First-principles data

Co3Ni2 [R-3m], (10-11) surface, 8.5 Å film
functional: r2SCAN
WF: 4.59 eV

(001) monoclinic La5Ga2 surface [C2/c], 8.7 Å slab
functional: mBEEF
remark: doubtful: the cells may differ in a second way, such as a distortion that only some of them made, so their differences needn't come from the stated change
WF: 2.73 eV

YAu, (100) slab, ~11 Å thick
functional: HSE06
WF: 3.30 eV

(101) tetragonal CaV2Ga4 surface [I4/mmm], 4.0 Å slab
functional: rMS-RPBEl
WF: 4.43 eV

BaMgAu2Zn, (100) slab, around 9 angstroms thick, outermost gold swapped out for cadmium
functional: HSE06
WF: 3.07 eV

(11-20) hexagonal Y4ZnC2Bi surface [P-6m2], 9.1 Å slab
functional: optPBE-vdW
WF: 3.26 eV

monoclinic BiTeSe4 [P2/m], isolated sheet, 2-layer stack
functional: LDA
WF: 5.68 eV

(010) monoclinic WIrRh surface [P21/m], 10.8 Å slab
functional: PBEsol
WF: 5.18 eV